{"formula": "In4Te5O", "sg": "Cm", "xc": "SevenNet-l3i5+D3(BJ) (machine-learned potential)", "arithmetic mean of the Voigt and Reuss shear moduli [GPa]": 9.88, "Hill-averaged Young's modulus [GPa]": 25.11, "Poisson's ratio (Voigt–Reuss–Hill average)": 0.271, "polycrystalline longitudinal elastic wave velocity vl [km s⁻¹]": 2.388, "isotropic aggregate VS [km s⁻¹]": 1.339, "Debye temperature from elastic wave velocities [K]": 137.6}
{"formula": "ScGa2Al3N6", "sg": "P3m1", "xc": "PET-OMat-S (machine-learned potential)", "arithmetic mean of the Voigt and Reuss shear moduli [GPa]": 92.31, "Hill-averaged Young's modulus [GPa]": 234.7, "elastic tensor component C11 [GPa]": 314.7, "elastic tensor component C12 [GPa]": 111.8, "elastic tensor component C13 [GPa]": 90.73, "elastic tensor component C33 [GPa]": 324.9}
{"formula": "YCo6Ge6", "sg": "P6/mmm", "xc": "PET-OMat-S (machine-learned potential)", "arithmetic mean of the Voigt and Reuss shear moduli [GPa]": 85.43, "Hill-averaged Young's modulus [GPa]": 217.0, "elastic tensor component C11 [GPa]": 263.6, "elastic tensor component C12 [GPa]": 90.71, "elastic tensor component C13 [GPa]": 81.47, "elastic tensor component C33 [GPa]": 403.3}
{"formula": "Fe2NiPdB4", "sg": "Pm", "xc": "MACE-MPA-0 (machine-learned potential)", "arithmetic mean of the Voigt and Reuss shear moduli [GPa]": 94.18, "Hill-averaged Young's modulus [GPa]": 248.9}